Computed values

| compound | method | remark | thermochemical reaction threshold ΔE(0 K) [eV] |
|---|---|---|---|
| gas-phase dissociative electron attachment e⁻ + InMe3(NHMe2) → InMe3⁻ + HNMe2 | B2GP-PLYP-D3(BJ)//ωB97X-D3(BJ) | not checked against measurements | 0.63 |
| gas-phase dissociative ionization e⁻ + MgCl(OiPr) → MgCl + OiPr⁺ (rearranged) + 2 e⁻ | PBE0-D3(BJ)//ωB97X-D3(BJ) | not checked against measurements | 9.47 |
| ionizing electron–AlCl3(AsH3) collision in the gas phase that yields the AlCl3 cation, a neutral AsH3 fragment and 2 free electrons | ωB97M-V//ωB97X-D3(BJ) | not checked against measurements | 11.99 |
| appearance of Cl⁺ from gaseous GeCl2I2 under electron impact (co-products: GeClI2 + 2 e⁻) | r2SCAN-D4//ωB97X-D3(BJ) | not checked against measurements | 16.50 |
| the gas-phase dissociative ionization e⁻ + ZrCl3(NSi2H6) → ZrCl2(NSi2H6) + Cl⁺ + 2 e⁻ | r2SCAN-D4//ωB97X-D3(BJ) | not checked against measurements | 18.05 |
| MnOBr⁻ formation by electron attachment to gas-phase MnOBr2 with loss of a neutral bromine atom | B2GP-PLYP-D3(BJ)//ωB97X-D3(BJ) | not checked against measurements; spin-contaminated | -1.13 |
| the gas-phase dissociative electron attachment e⁻ + Mo(CF3)F5 → Mo(CF3)F4 + F⁻ | B2GP-PLYP-D3(BJ)//ωB97X-D3(BJ) | not checked against measurements | 0.13 |
| NO⁻ formation via Co atom loss upon electron attachment to gas-phase Co(NO) | r2SCAN-D4//ωB97X-D3(BJ) | not checked against measurements; the double hybrid and the other functionals disagree; a ground state's spin is unsure; lacks the spin-orbit correction | 1.50 |
| dissociative electron attachment to gas-phase NiO(OH) forming OH⁻ and NiO | ωB97M-V//ωB97X-D3(BJ) | not checked against measurements | 1.78 |
| electron-impact cracking of CHBr2 gas to CHBr⁺ + Br + 2e⁻ | ωB97M-V//ωB97X-D3(BJ) | not checked against measurements | 11.90 |
| gas-phase reaction e + LaS → S⁺ + La + 2e | B2GP-PLYP-D3(BJ)//ωB97X-D3(BJ) | not checked against measurements; includes a large, rough spin-orbit shift; spin-contaminated; an atom's spin-orbit lowering may be too small | 16.15 |
| gas-phase dissociative ionization e⁻ + BMe2(NHtBu) → BMe2 + NHtBu⁺ (rearranged) + 2 e⁻ | r2SCAN-D4//ωB97X-D3(BJ) | not checked against measurements | 10.17 |